Calculated properties

[optB88-vdW//rev-vdW-DF2] the reaction Ru(cyclo[C(C(CH3)2)CHCHC(CH3)CHCH])* → Ru* + cyclo[C(C(CH3)2)CHCHC(CH3)CHCH]* on Ru(0001) (remark: this method puts whole depositions too far uphill): reaction energy E_rxn, non-interacting separate adsorbates = -0.48 eV
[rev-vdW-DF2//r²SCAN+rVV10] bare copper(111), reaction Hf(NMe2)4 → C8H23HfN4* + H* (by C-H scission; Hf(NMe2)4 = tetrakis(dimethylamido)hafnium) at a full inhibitor layer of ethanol (bound by EtOH → C2H5O* + ½ H2; 4.7 per nm²), supercell area of 1.48 nm² (remark: not checked against measurements; a product has no bond to the surface, and might desorb; the inhibitors move aside, over an unknown barrier): ΔE_rxn (separated reactants → adsorbed products) = 0.81 eV
[optB88-vdW//rev-vdW-DF2] decomposition of chemisorbed or physisorbed AlHI to surface-bound AlH and I on Al/Rh-terminated RhAl(110) (remark: this method puts whole depositions too far uphill; a bond is so stretched that an adsorbate may be little more than its pieces): reaction energy E_rxn, non-interacting separate adsorbates = -0.09 eV
[RPBE//rev-vdW-DF2] AlH₂(N(CH₃)₂)* → AlH₂* + N(CH₃)₂* on Al/Co-terminated CoAl(110) (remark: this method puts whole depositions too far uphill): reaction energy E_rxn, non-interacting separate adsorbates = 1.20 eV
[optB88-vdW//r²SCAN+rVV10] a-TiO₂ slab with 4.1 surface OH per nm², reaction [C5H7O2]* + Ru(tmm)(CO)3 → [C5H7O2]Ru(tmm)(CO)2* + CO (Ru(tmm)(CO)3 = tricarbonyl(trimethylenemethane)ruthenium) at a full inhibitor layer of acetylacetone (enol) (bound by Hacac + OH* → C5H7O2* + H2O; 2.0 per nm²), less one molecule per cell,, supercell area of 1.46 nm² (remark: not checked against measurements; one patch of a glass that a learned potential made): ΔE_rxn (separated reactants → adsorbed products) = 0.78 eV, reaction energy including product desorption, relative to the separated reactants = 1.05 eV
[rev-vdW-DF2] CH₃NH* dissociation to CH₃* + NH* over the Ru/Si-terminated CsCl-type RuSi(110) slab (remark: not checked against measurements): reaction energy E_rxn, non-interacting separate adsorbates = -0.03 eV
[PBE0-D3(BJ) on r²SCAN+rVV10 geometries] a-SiC:H with 42 at.% H (modeled as Si₄₀C₄₄H₆₀), reaction Si-C + NH3 → Si-NH2 + H-C of one molecule with one Si-C bond, typical-bond average, N = 3 (remark: the same calculation in r2SCAN+rVV10 missed its lab check on reaction energies; the glass is a bond-switching model): ΔE_rxn (vs. free molecule + empty glass, negative = favourable) = 1.80 eV
[r²SCAN+rVV10//rev-vdW-DF2] decomposition of chemisorbed or physisorbed SiF₃CH₃ to surface-bound SiF₂CH₃ and F on Ni/Si-terminated NiSi(111) (remark: not checked against measurements): reaction energy E_rxn, non-interacting separate adsorbates = -1.00 eV
[HSE06-D3(BJ)//r²SCAN+rVV10] amorphous Si₂N₂O slab bearing NH₂ (1.7 nm⁻²), OH (3.4 nm⁻²) and NH (3.4 nm⁻²), reaction N-H* + Ge2H6 → N-GeH2(GeH3)* + H2, supercell area of 1.18 nm² (remark: not checked against measurements; its edge-sharing tetrahedra may be unusually reactive; one patch of a glass that a learned potential made; the slab has a lower form): ΔE_rxn (separated reactants → adsorbed products) = -0.08 eV, reaction energy including product desorption, relative to the separated reactants = -0.08 eV
[r²SCAN+rVV10//rev-vdW-DF2] dissociation of adsorbed CH₂N into adsorbed HCN and H on Mo(110) (remark: not checked against measurements): reaction energy E_rxn, non-interacting separate adsorbates = -0.86 eV
[RPBE//r²SCAN+rVV10] bare m-ZrO₂(1̄11) surface, etch step (*F)3(*O)2(*OH)ZrF → the surface without it + ZrF4(g) (ZrF4 leaving; once the site has reacted with 4 HF), cell area 1.33 nm² (remark: not checked against measurements; other bonds change too): E_rxn to the separated products, best site found = 0.37 eV
[PBE0-D3(BJ) on r²SCAN+rVV10 geometries] a-SiCN:H (39 at.% H, Si₃₆N₂₂C₂₈H₅₄), reaction Si-C + HBr → Si-Br + H-C of one molecule with one Si-C bond, at a representative 1.91 Å Si–C bond, with the attacked Si coordinated by 1 N and 3 C, and the leaving C by 4 Si at 99°, 102° and 108° to that bond (remark: the same calculation in r2SCAN+rVV10 missed its lab check on reaction energies; the glass is a bond-switching model; the molecule splits at another bond first): ΔE_rxn (vs. free molecule + empty glass, negative = favourable) = 0.27 eV